LuSn2 (Cmcm), (001) surface, 8.5 Å film | GGA-PBEsol | workfunction: 4.00 eV
CaCu₈As₄ (No. 87), (101) surface plane, slab thickness = 7.1 Å | r²SCAN | workfunction: 4.72 eV
WMo₂Si₆ (No. 69), (001) surface plane, slab thickness = 13.6 Å | GGA-PBEsol | workfunction: 4.25 eV
Pd₄Ag (No. 71), (010) surface plane, slab thickness = 7.8 Å | GGA-PBEsol | workfunction: 5.12 eV
BaCa₂Mg (No. 123), (110) surface plane, slab thickness = 8.3 Å | r²SCAN+SOC | workfunction: 2.48 eV
WAlO₄ (No. 65), (100) surface plane, slab thickness = 9.5 Å | WC | workfunction: 7.07 eV
V₈Au (No. 139), (100) surface plane, slab thickness = 13.3 Å | HSE (remark: doubtful: a missing or small moment may come from starting with too little spin, or none) | workfunction: 3.77 eV
BaPd2Au (R-3m), (10-10) surface, 8.0 Å film | r²SCAN | workfunction: 3.61 eV
MgLaNi₂P₂ (No. 164), (112̄0) surface plane, slab thickness = 4.0 Å | r²SCAN | workfunction: 3.45 eV
TiRuIrAl (No. 216), (110) surface plane, slab thickness = 6.4 Å | GGA-PBEsol | workfunction: 4.70 eV
CaY₃Zr₂N₆ (No. 12), (100) surface plane, slab thickness = 14.2 Å | HSE12s | workfunction: 2.35 eV
Ag₂GeTe₃ (No. 44), (010) surface plane, slab thickness = 13.1 Å | MS0 | workfunction: 4.90 eV